Computed values

ordered LaAl0.75Ga0.25O3 (P-1); HSE06 hybrid DFT; atomic volume 11.1 Å3/atom
ordered Ba0.5Ca0.5Au2Si2 (Cmmm); DFT (PBEsol); enthalpy of formation -0.52 eV/atom
zinc-blende MgSe (F-43m), +1.2% biaxial strain in the (111) plane; DFT (PBEsol); atomic volume 26.5 Å3/atom
ordered In0.25Al0.75As (R3m); GFN1-xTB (tight binding); atomic volume 22.7 Å3/atom
ordered In0.8Ga0.2As0.6Sb0.4 (R3m), biaxially strained by +1.5% in the (11-20) plane; SOGGA (remark: without LO-TO splitting); ω_max(Γ) 213 cm⁻¹
ordered Ga0.2Al0.8P (I-4); PET-OMAD-S+D3(BJ) (machine-learned potential); enthalpy of formation -0.48 eV/atom
ordered Ba2ZnAs1.5P0.5 (Cm); DFT (PBEsol); m_e* 0.41 m_0
Au6Sn2Bi3Sb (gold tin bismuth antimonide) (Amm2); DFT (PBEsol); N(E) within ~0.4 eV of E_F 0.444 states/eV per atom; shear modulus (VRH average) 17.78 GPa; E_Hill 49.87 GPa; highest zone-center phonon frequency of the computed cell 135.9 cm⁻¹; Au3SnSb2–Au3SnBi2 mixing energy (I4/mmm endmembers as reference) 3.068 meV atom⁻¹; polycrystalline Poisson's ratio ν (Hill average) 0.402
Li4Si2SeS5 (P1); DFT-LDA (remark: doubtful: it includes the strain energy of another functional's geometry); Li2SiSe3–Li2SiS3 mixing energy (Cc endmembers as reference) -2.600 meV atom⁻¹
NaIO3 (Pmn2_1); DSH; theoretical min. direct gap 4.310 eV; median optical transition energy 8.515 eV
GeH3Cl (Cmc2_1), at p = 3 GPa; G0W0+BSE; lowest direct exciton binding energy 0.766 eV; lowest optically allowed excitonic transition energy 6.949 eV; BSE refractive index at 589 nm 1.854
YRu2AlSi (I4mm); MS2; N(E) within ~0.2 eV of E_F 0.343 states/eV per atom
Ba2AgCuS4 (barium silver copper sulfide) (C2/m), in the unit cell of Sr2AgCuS4; r2SCAN meta-GGA; average nearest-neighbour interatomic distance 2.432 Å; average of the 6 shortest interatomic distances from the Ba site 2.985 Å
Cd2SSe (P-4m2); GW (G₀W₀@PBEsol); theoretical bandgap energy 1.36 eV
Pd2Si (palladium silicide) (P4/nmm); DFT (PBEsol); K_0 190 GPa
Fe2Ni3Ag (P4/mmm); DFT (PBEsol); unit-cell edge length a 2.562 Å; c 10.71 Å; ρ 9.347 g/cc; average nearest-neighbour interatomic distance 2.470 Å